r²SCAN+rVV10 predicts that N-adsorbed Al(110) (θ = 17.8 N/nm², initially adsorbate-free surface) (0.90 nm² cell) (remark: a rebuilt layer, which a real surface needn't reach; this method missed its lab check on level shifts) has a work function of 3.33 eV and a change in work function from the unmodified surface of -0.85 eV.
RPBE on rescaled r²SCAN geometries gives an unsupported Ø 0.65 nm nanowire with [0001] axial orientation, made of NbSi₂ [No. 180] (15 atoms per repeat, as Nb5Si10) (remark: this method missed its lab check on elements' work functions; partly reconstructed from the ideal cut) a work function of 4.42 eV.
rev-vdW-DF2 gives an adlayer of atomic Cl on Al/Co-terminated CoAl(110) (0.91 nm² cell) (remark: at best metastable in rev-vdW-DF2) a work function (13.2 per nm²) of 6.27 eV and a mean Bader charge per adsorbate (13.2 per nm²) of -0.63 e.
r²SCAN+rVV10 predicts that one Co adatom on unsupported graphene with a four-atom hole (a C and its three first neighbours) whose 6 dangling bonds are each passivated by one H (where it lands, in a periodic sheet of 74 atoms) has a work function (on the atom's side) of 3.99 eV.
r²SCAN+rVV10 predicts that one Fe adatom on unsupported graphene with a four-atom hole (a C and its three first neighbours) whose 6 dangling bonds are each passivated by one H (where it lands, in a periodic sheet of 74 atoms) has a work function (on the atom's side) of 3.96 eV.
PBEsol on rescaled r²SCAN geometries gives a freestanding 2.31-nm-thick (100)-oriented thin film of Ir [No. 225] (12 atomic layers) (remark: this method missed its lab check on elements' work functions) a work function of 5.71 eV.
rev-vdW-DF2//r²SCAN+rVV10 predicts that Mo(110) precovered with 0.5 ML O in threefold hollow sites (2×1), with 14.3 F/nm² then adsorbed (1.12 nm² cell) (remark: a rebuilt layer, which a real surface needn't reach; r2SCAN+rVV10 missed its lab check on level shifts) has a work function of 6.73 eV and a change in work function from the unmodified surface of 1.40 eV.
RPBE on rescaled r²SCAN geometries predicts that a freestanding 1.1-nm-thick (100)-oriented thin film of CoSi [No. 198] (20 atomic layers, both faces Co/Si-terminated and cut 1.32 Å above the next Co/Si layer) (remark: this method missed its lab check on elements' work functions) has a work function of 4.57 eV.
rev-vdW-DF2 predicts that single Pb atom on freestanding pristine monolayer 1H-TaS₂ (where it lands, in a periodic sheet of 48 atoms) has a work function (on the atom's side) of 5.07 eV.
r2SCAN meta-GGA gives a freestanding 0.72-nm-thick (100)-oriented thin film of Cu [No. 225] (4 atomic layers, with 7.8 H atoms/nm² adsorbed in an ordered layer on the top face) (remark: this method missed its lab check on elements' work functions) a work function (mean of the top and bottom faces) of 4.60 eV.
rev-vdW-DF2 predicts that OH adlayer on the Pt(111) surface (1.29 nm² cell) has a work function (11.7 per nm²) of 6.17 eV, a mean Bader charge per adsorbate (11.7 per nm²) of -0.33 e, a work function (14.8 per nm²) of 6.38 eV, a mean Bader charge per adsorbate (14.8 per nm²) of -0.29 e, a work function (16.3 per nm²) of 6.36 eV and a mean Bader charge per adsorbate (16.3 per nm²) of -0.31 e.
r²SCAN+rVV10 gives pseudomorphic Zn/TiN(111) with a clean, Ti-terminated substrate (2 monolayers) (remark: the slab's magnetism may be an artefact) a work function of 4.51 eV, a shortest distance from the first layer to substrate Ti of 2.75 Å, a Bader charge per atom of the first layer of -0.46 e and a magnitude of the top layer's Hirshfeld spin moment per atom of 0.00 μB.